Computed values

rev-vdW-DF2 run on Q³ α-cristobalite SiO₂(101) surface (4.9 SiOH nm⁻²), band of the rock of CH3 bonded to O (2 modes per cell) at the reacting site after the step O-H* + SiMe3(OMe) → O-SiMe2(OMe)* + CH4, 1.6 nm² cell (remark: not checked against measurements; the product may have lower forms) finished: infrared band strength per cell for out-of-plane polarisation = 2.3 km/mol
r2SCAN+rVV10 run on β-Si₃N₄(0001) with 6.0 NH₂/nm² and 6.0 NH/nm², band of the rock of CH3 bonded to N (the 2nd highest in wavenumber of 3 such; 2 modes per cell) at the reacting site before the step N-Hf(NH2)(NMe2)2* + NH3 → N-Hf(NH2)2(NMe2)* + HNMe2 (earlier: Hf(NMe2)4 binds at N-H and loses NMe2 as HNMe2, then NH3 replaces the grafted group's NMe2 with NH2, releasing HNMe2), 1.5 nm² cell (remark: not checked against measurements) finished: infrared band strength per cell for out-of-plane polarisation = 3.4 km/mol
r2SCAN+rVV10 run on Ge(100)-(2×1):H,SH (one of each per dimer, SH at the same end of every dimer in a row), band of the Hf-Cl stretch of Cl bonded to Hf (the lower in wavenumber of 2 such; one mode per cell) at the reacting site after the step S-H* + HfCl4 → S-HfCl3* + HCl, 1.3 nm² cell (remark: not checked against measurements; the product may have lower forms) finished: infrared band strength per cell for out-of-plane polarisation = 0.3 km/mol
rev-vdW-DF2 run on clean Ir(111), band of the skeletal bend at N bonded to two C and two Ir (mixed with the skeletal bend at Ir bonded to 9 Ir and N; antisymmetric Ir-N stretch of N bonded to two C and two Ir; the 2nd highest in wavenumber of 3 such; one mode per cell) at the reacting site after the step Ti(NMe2)4 → Ti(NMe2)3* + NMe2*, 1.0 nm² cell (remark: not checked against measurements; the product may have lower forms) finished: infrared band strength per cell for out-of-plane polarisation = 0.0 km/mol
PBEsol run on amorphous InGaZnO4 with 6.9 OH per nm², band of the O-H stretch of OH bonded to Ga and Mo (one mode per cell) at the reacting site before the step O-H* + O-MoO2Cl* → (O)2MoO2* + HCl (earlier: MoO2Cl2 binds at O-H and loses Cl as HCl), 1.2 nm² cell (remark: not checked against measurements; one small patch, and a learned potential made the glass) finished: infrared band strength per cell for out-of-plane polarisation = 18 km/mol
rev-vdW-DF2 run on clean Si(001)-2×1, band of the antisymmetric deformation of SiH3 bonded to Ge (2 modes per cell) at the reacting site after the step SiH4(g) → SiH3* + H* (at neighbouring atoms of two dimers in one row (bare Si and bare Ge)), 2.4 nm² cell (remark: not checked against measurements; the product may have lower forms) finished: infrared band strength per cell for out-of-plane polarisation = 1.6 km/mol
PBEsol run on bare Mo(110), band of the C-H stretch of CH3 bonded to two Mo and Pt (the 3rd highest in wavenumber of 3 such; one mode per cell) at the reacting site after the step Pt(MeCp)Me3 → Pt(MeCp)Me2* + Me*, 1.1 nm² cell (remark: not checked against measurements; other bonds also changed, which the equation doesn't show; the product may have lower forms) finished: infrared band strength per cell for out-of-plane polarisation = 0.0 km/mol